Computed values

| crystal | space group | lab value | method | formation energy [eV atom⁻¹] |
|---|---|---|---|---|
| rhombohedral Sb2Te3 | - | formation enthalpy = -56.5 kJ/mol, or -0.117 eV/atom (rhombohedral, 298 K) | r2SCAN, corrected for spin-orbit coupling | -0.1 |
| β-Ge3N4 | P63/m | Ge3N4 (phase not stated): formation enthalpy = -65.3 kJ/mol (298 K) | r2SCANh | -0.2 |
| tetragonal BaMn2As2 | I4/mmm | - | AM05 | -0.6 |
| Cu6Sn5 | C2/c | formation enthalpy = -77.4 kJ/mol (η', 298 K) | MS2 | 0.0 |
| CeB4 | P4/mbm | - | SCAN | -0.6 |
| Cu2MnAl Heusler alloy | - | - | r²SCAN | -0.2 |
| Lu2O3 | Ia-3 | formation enthalpy = -1878.2 kJ/mol (cubic, 298 K) | vdW-DF-cx | -3.7 |
| monoclinic Na2Ti3O7 | P21/m | formation enthalpy = -3489.5 kJ/mol (298 K) | optB88-vdW | -3.0 |
| CdSb-type ZnSb | - | formation enthalpy = -3.5 kcal/mol (298 K) | r2SCAN+D4 | -0.1 |
| monoclinic Ca2Ta2O7 | C2 | - | r2SCAN+rVV10 | -3.4 |
| rock-salt LiBr | Fm-3m | formation enthalpy = -1.82 eV/atom (NaCl type, 298 K) | rVV10 | -1.6 |
| rock salt TiN | - | formation enthalpy = -336.6 kJ/mol (face-centred cubic, 298 K) | rVV10 | -1.8 |
| cubic Ba2YTaO6 | Fm-3m | - | HSE06+D3 | -3.4 |
| hexagonal Yb2Ni12P7 | P-6 | - | B3LYP | -0.6 |
| hexagonal Fe2(SeO3)3 | P63/m | Fe2(SeO3)3 (phase not stated): formation enthalpy = -1.2631 eV/atom (298 K) | revTPSS | -0.9 |
| B2 TlBr | - | formation enthalpy = -173.2 kJ/mol (298.15 K) | HSE06, corrected for spin-orbit coupling | -0.8 |
| tetragonal TlSe | I4/mcm | formation enthalpy = -61.1 kJ/mol, or -0.317 eV/atom (tetragonal, 298 K) | r²SCAN | -0.4 |
| C15 ZrFe2 | - | formation enthalpy = -75 kJ/mol | B3LYP | -0.1 |
| orthorhombic BaGd2ZnO5 | Pnma | - | HSE06+D3 | -3.0 |
| rock-salt VN | Fm-3m | formation enthalpy = -217.2 kJ/mol (298 K) | vdW-DF2 | -0.9 |
| chalcopyrite LiGaTe2 | - | - | LAK | -0.7 |
| zircon TbVO4 | - | - | HSE06+D3 | -3.1 |
| Pb3Bi(PO4)3 | Cc | - | DFT-LDA | -2.2 |
| Ag2Nb(S2)(P2S6) | Pnma | - | MS2 | -0.4 |